{"compound": "orthorhombic VRuRhPt", "space_group": "Pmmm", "method": "r²SCAN+SOC", "ΔEf [eV atom⁻¹]": -0.4}
{"compound": "tetragonal CoAg5", "space_group": "P4/mmm", "method": "DFT (PBEsol)", "ΔEf [eV atom⁻¹]": 0.2}
{"compound": "Mo3In", "space_group": "Pm-3n", "method": "N12", "ΔEf [eV atom⁻¹]": 0.1}
{"compound": "orthorhombic Zr2MnVPt4", "space_group": "Cmmm", "method": "PET-OMat-S (machine-learned potential)", "ΔEf [eV atom⁻¹]": -0.7}
{"compound": "rhombohedral HgInPSe", "space_group": "R3m", "method": "DFT (r2SCAN)", "ΔEf [eV atom⁻¹]": -0.3}
{"compound": "orthorhombic Y2Ir2Cd", "space_group": "Immm", "method": "DFT (LDA)", "remark": "doubtful: it includes the strain energy of another functional's geometry", "ΔEf [eV atom⁻¹]": -0.7}
{"compound": "hexagonal Ti3IrAgIn3", "space_group": "P-6", "method": "DFT (r2SCAN)", "ΔEf [eV atom⁻¹]": -0.4}
{"compound": "monoclinic CdHg2ZnTe3S", "space_group": "Cm", "method": "DFT (PBEsol)", "ΔEf [eV atom⁻¹]": -0.3}
{"compound": "orthorhombic NbV3C4", "space_group": "Pmmm", "method": "DFT (r2SCAN)", "ΔEf [eV atom⁻¹]": -0.6}
{"compound": "monoclinic MgCd3SeSTe2", "space_group": "Pm", "method": "PET-MAD-S 1.6 (machine-learned potential)", "ΔEf [eV atom⁻¹]": -0.8}
{"compound": "tetragonal RhPd3Zn4", "space_group": "P4/mmm", "method": "hybrid DFT (HSE06)", "ΔEf [eV atom⁻¹]": -0.7}
{"compound": "HgAlPSe", "space_group": "R3m", "method": "DFT (r2SCAN)", "ΔEf [eV atom⁻¹]": -0.5}